Computed values

Au₂CuIn [I4/mmm, no. 139]
functional: r²SCAN+SOC
remark: doubtful: it includes the strain energy of another functional's geometry
energy difference ΔE with respect to the Pmmn phase: 17.36 meV per atom